First-principles data

r²SCAN+rVV10 predicts that SnHgLi2Se4 (space group I-42m) has a compression modulus of 37 GPa. r²SCAN+rVV10 gives SrHI (space group P4/nmm) a compression modulus of 22 GPa. GGA-PBEsol gives CaNi4B (space group P6/mmm) a compression modulus of 154 GPa. r²SCAN predicts that Mo5Nb (space group Cmmm) has a compression modulus of 256 GPa. r²SCAN predicts that CuCaSrGe3 (space group Fmmm) has a compression modulus of 61 GPa. r²SCAN+U+rVV10 gives Cr6O11 (space group P-1) a compression modulus of 227 GPa. r²SCAN+rVV10 predicts that BeSiAsP (space group Cc) has a compression modulus of 93 GPa. r²SCAN predicts that Co23Zr6 (space group Fm-3m) has a compression modulus of 173 GPa. r²SCAN gives Cu2Bi5O12 (space group C2/m) a compression modulus of 134 GPa. r²SCAN gives Li4O3H3Br (space group P21/m) a compression modulus of 22 GPa. r²SCAN predicts that AgCd2AlTe4 (space group I-42m) has a compression modulus of 43 GPa. r²SCAN predicts that SnTi4Sb (space group P-6m2) has a compression modulus of 118 GPa. r²SCAN+rVV10 predicts that CdZnTe2 (space group P-4m2) has a compression modulus of 47 GPa. r²SCAN gives Zr4TaN4 (space group I4/m) a compression modulus of 244 GPa. r²SCAN+rVV10 gives wurtzite GaAs (space group P63mc) a compression modulus of 75 GPa. In the lab, GaAs (F-43m) shows a bulk modulus of 75.5 GPa (300 K, adiabatic). r²SCAN predicts that AlVTa (space group Imma) has a compression modulus of 171 GPa.